DFT results

Calculations on FeAlSn [I4mm] (+0.75% biaxial strain in the (001) plane) with DFT-PBEsol yield a lattice constant a of 3.301 Å, a lattice constant c of 8.434 Å, a density of 7.282 g/cm³, a mean distance to the nearest neighbour of 2.617 Å, a shortest distance from Fe to its first shell of neighbours of 2.615 Å and a longest distance from Fe to its first shell of neighbours of 3.301 Å.

With DFT-PBEsol, we obtain for Y3Rh2Au [#123] (remark: without LO-TO splitting) a highest zone-center phonon of 192 cm⁻¹.

Calculations on CsCl-type cobalt monosilicide [#221] (uniaxial strain ∥ [001]: -1.6%) with DFT-PBEsol yield a volume of 10.4 Å³ per atom.

Calculations on MgZnC2N4 [#166] with PET-OMat-S (machine-learned potential) yield an elastic constant C44 of 9.32 GPa and a Poisson's ratio (Hill average) of 0.359.

Calculations on K6ZnCdH10 [#121] (+2% biaxial strain parallel to (001), zero out-of-plane strain) with DFT-PBEsol yield a computed smallest direct gap of 3.488 eV.

Calculations on Y2OsNiGe4 [#38] with DFT-r2SCAN yield a formation energy of -0.60 eV per atom.

With DFT-PBEsol, we obtain for CsK2MnSe4 [#121] (two-up, one-down spin sequence) a mean distance to the nearest neighbour of 2.638 Å.

Calculations on Ni8Li [#139] with r2SCAN+rVV10 yield a density of states within about 0.2 eV of the Fermi level of 1.151 states/eV per atom, a spin polarisation near the Fermi level of -75.64 % and a largest spin moment on one atom of 0.738 μB.

Calculations on CaSnS3 [#63] with DFT-HSE06 yield a formation energy of -1.11 eV per atom.

With HSE12s, we obtain for Au4Zn4Ge [#139] (same cell size and shape as Au4Ag4Ge) a density of states within about 0.2 eV of the Fermi level of 0.259 states/eV per atom.

Calculations on WFe3 [P4/mmm] with MACE-MPA-0 (machine-learned potential) yield a volume of 12.6 Å³ per atom.

With DFT-r2SCAN, we obtain for InCuSb [F-43m] a volume of 22.2 Å³ per atom.

With DFT-r2SCAN, we obtain for AuCu2GeTe4 [#121] (biaxial ε∥ = +1%, (001) plane) a density of states within about 0.2 eV of the Fermi level of 0.471 states/eV per atom, an energy relative to the unstrained cell of 0.934 meV/atom and a mean in-plane stress, positive in tension of 0.523 GPa.

Calculations on ZrTl6 [#225] with DFT (LDA) (remark: doubtful) yield a density of states within about 0.2 eV of the Fermi level of 0.459 states/eV per atom.

Calculations on Y2V2CSi2 [#12] with PET-OMat-S (machine-learned potential) yield a lowest optical phonon at the zone centre (negative if imaginary) of 138.7 cm⁻¹.

With r2SCAN+rVV10, we obtain for Ir8Cu [#139] a density of states within about 0.2 eV of the Fermi level of 1.050 states/eV per atom.

With DFT-HSE06, we obtain for TiCo6Ge6 [#191] (remark: doubtful: it includes the strain energy of another functional's geometry) a formation energy of -0.05 eV per atom.

With MACE-MPA-0 (machine-learned potential), we obtain for Ni2AuBi [#216] a formation energy of 0.31 eV per atom.

With DFT-HSE06, we obtain for W3MoO12 [I4mm] (at 9 GPa) a computed smallest direct gap of 1.527 eV.

Calculations on HfNb2CrC4 [#12] with DFT-PBEsol yield a density of states within about 0.2 eV of the Fermi level of 0.378 states/eV per atom, a spin polarisation near the Fermi level of 11.72 % and a largest spin moment on one atom of 1.706 μB.

With rVV10, we obtain for CdMnSi [#129] (remark: not the ground state) a density of states within about 0.2 eV of the Fermi level of 0.635 states/eV per atom, a spin polarisation near the Fermi level of -23.03 % and a largest spin moment on one atom of 1.865 μB.

Calculations on Y6P3As2Bi [#12] with DFT-r2SCAN yield a density of states within about 0.4 eV of the Fermi level of 0.106 states/eV per atom.

With AM05+U, we obtain for RbKZnS [F-43m] (remark: doubtful) an electron effective mass of 0.43 electron masses.

Calculations on Ni12In3Sn [#123] with DFT-r2SCAN yield a density of states within about 0.4 eV of the Fermi level of 0.727 states/eV per atom, a spin polarisation near the Fermi level of -46.07 % and a largest spin moment on one atom of 0.350 μB.

With G0W0+BSE, we obtain for PbNi2Br6 [#162] a binding energy of the lowest direct exciton of 2.430 eV.

With DFT-PBEsol, we obtain for TiNbMo2O6 [R3] (remark: doubtful) a volume of 10.6 Å³ per atom.

Calculations on Zr4N3 [#65] (biaxial ε∥ = +2.4%, (001) plane) with DFT-r2SCAN yield a density of states within about 0.2 eV of the Fermi level of 0.431 states/eV per atom, an energy relative to the unstrained cell of 19.76 meV/atom and a mean in-plane stress, positive in tension of 9.322 GPa.

With DFT-HSE06, we obtain for NaCuZrO3 [#63] a computed smallest direct gap of 4.107 eV.

With DFT-PBEsol, we obtain for VSi2C3 [#8] a magnetic moment of 0.13 μB per atom.

Calculations on V4Mn5 [#139] with DFT-r2SCAN yield a density of states within about 0.2 eV of the Fermi level of 0.854 states/eV per atom.

Calculations on Sc2SbPO6 [#160] with SevenNet-0 (machine-learned potential) (remark: without LO-TO splitting) yield a highest zone-center phonon of 704 cm⁻¹.

Calculations on CoVAl [#107] with DFT-PBEsol yield a volume of 12.2 Å³ per atom.